BEEF-vdW predicts that a neutral V_Mg center (site 3 of 3) in Mg5CaSe6 [C2/m, monoclinic] (36-site supercell, all Δμ = 0 relative to the elemental phases) (remark: doubtful: it includes the strain energy of another functional's geometry) has a defect formation energy of 4.26 eV. DFT-LDA predicts that a neutral V_Ga center (site 3 of 3) in ordered In0.4Ga0.6P0.6As0.4 [R3m, rhombohedral] (40-site supercell, all Δμ = 0 relative to the elemental phases) (remark: doubtful: it includes the strain energy of another functional's geometry) has a defect formation energy of 4.05 eV. r2SCAN meta-GGA predicts that a neutral Ca vacancy in LiCaCl3 [R3c] (40-atom cell, from the pure elements) has a defect formation energy of 10.72 eV. DFT (PBEsol) gives a neutral V_O center (next to 1 Pb and 2 Ti) in PbTiO4 [I4_1md, tetragonal] (24-site supercell, all Δμ = 0 relative to the elemental phases) (remark: doubtful: the cell's symmetry or starting geometry may have kept it from a lower structure) a defect formation energy of 1.27 eV. r2SCAN+D3(BJ) gives a neutral V_Mo center (next to 4 S and 2 Se) in ordered W0.25Mo0.75S0.75Se1.25 [Cm, monoclinic] (24-site supercell, all Δμ = 0 relative to the elemental phases) a defect formation energy of 5.89 eV. PET-MAD-S 1.6 (machine-learned potential) gives a neutral V_Ag center in BiAg2SrF8 [P-1, triclinic] (36-site supercell, all Δμ = 0 relative to the elemental phases) (remark: doubtful) a defect formation energy of 2.19 eV. WC predicts that a neutral N_i center in InFe4Ta [F-43m, cubic] (24-site supercell, all Δμ = 0 relative to the elemental phases) (remark: doubtful: it includes the strain energy of another functional's geometry) has a defect formation energy of 0.16 eV. MACE-MPA-0 (machine-learned potential) gives a neutral native vanadium interstitial in VMnTlBr6 [P312, trigonal] (27-site supercell, all Δμ = 0 relative to the elemental phases) a defect formation energy of 1.20 eV. r2SCAN meta-GGA predicts that a neutral V_Al center (site 5 of 5) in Al5In3N7P [P3m1, trigonal] (48-site supercell, all Δμ = 0 relative to the elemental phases) has a defect formation energy of 0.70 eV. DFT (PBEsol) predicts that a neutral Mg-on-Sb antisite (4-fold site) in Sr2MgIr4Sb3 [P-4m2] (30-atom cell, from the pure elements) has a defect formation energy of 1.08 eV. DFT (PBEsol) predicts that a neutral V_O center in AuYO2 [P6_3/mmc, hexagonal] (32-site supercell, all Δμ = 0 relative to the elemental phases) has a defect formation energy of 3.77 eV. r2SCAN+D3(BJ) gives a neutral V_K center in Ag3K2RbSb2 [R-3m, rhombohedral] (32-site supercell, all Δμ = 0 relative to the elemental phases) (remark: doubtful: it includes the strain energy of another functional's geometry) a defect formation energy of 2.43 eV.